Simulation summary

MnPdCo5Ni (Amm2) | PBEsol | density of states N(E) averaged over approximately E_F ± 0.4 eV: 1.321 states/eV per atom | spin polarisation near the Fermi level: -25.18 % | maximum local spin moment: 2.634 μ_B | excess enthalpy over a mechanical mixture of P-6m2 MnPdNi6 and P-6m2 MnPdCo6: -0.046 meV per atom
Rb2WClI3Br2 (Cm) | HSE06 (remark: doubtful: it includes the strain energy of another functional's geometry) | ΔE_f: -1.02 eV atom⁻¹
Y2IrPdC (P4/mmm), Lu_Y, 1 out of 12 | HSE06 | density of states N(E) averaged over approximately E_F ± 0.4 eV: 0.337 states/eV per atom
VCr4Al (F-43m), neutral v_V, supercell of 24 atoms | r²SCAN+rVV10 | density of states N(E) averaged over approximately E_F ± 0.4 eV: 0.777 states/eV per atom
manganese metal (P63/mmc), (0001) surface, slab thickness = 15.9 Å | LDA | surface energy γ: 3.18 J m-2
lithium superoxide (Pbca), (001) surface, slab thickness = 3.7 Å | PBEsol+D3(BJ) | conduction band minimum below the vacuum level: 5.16 eV
Sr4Te3 (R-3m), neutral V_Te (site 2 of 2), supercell of 28 atoms | HSE06 | calculated energy gap between occupied and unoccupied states: 0.000 eV
hexagonal tungsten(VI) oxide (P6/mmm), Cu_W, x_Cu = 16.7% | r2SCAN | cell parameter a: 7.344 angstrom | cell length c: 3.799 angstrom | ⟨d⟩ from the doped site to its 6 NNs: 1.911 angstrom | change in average atomic volume: -1.160 %
Y2C2Se (P-1), B_C (site 2 of 2), 1 out of 12 | LDA (remark: doubtful: it includes the strain energy of another functional's geometry) | ΔE_sub: 0.41 eV
La2Rh2Ga (Cmce), (110) surface, slab thickness = 7.6 Å | PBEsol | density of states N(E) averaged over approximately E_F ± 0.2 eV: 0.879 states/eV per atom
La3Ir (Pnma) | r2SCAN | calculated energy band gap: 0.00 eV
CuMnBiSe3 (P21/m), (010) surface, slab thickness = 5.9 Å | r2SCAN (remark: not the ground state) | conduction band minimum below the vacuum level: 4.43 eV
Ba3AlO (Pm-3m) | HSE06 | Hill-averaged Poisson ratio: 0.309 | polycrystalline P-wave velocity: 3.412 km/s | polycrystalline shear wave velocity: 1.792 km/s | Debye temperature Θ_D from the average sound velocity: 186.5 K
ordered RuCl2.5Br0.5 (Amm2), S_Cl (site 1 of 3), 1 out of 20 | r²SCAN+D3(BJ) | cell parameter a: 5.655 angstrom | unit-cell parameter b: 10.56 angstrom | cell length c: 6.205 angstrom | ⟨d⟩ from the doped site to its 2 NNs: 2.195 angstrom | change in average atomic volume: -0.131 %
Ba4Au3Zn (Pmm2), Ga_Zn, 1 out of 4 | HSE06 | ΔE_sub: -0.33 eV
Sb4SiSe2S6 (R3m) | TPSSh | 50th-percentile optical transition energy: 4.161 eV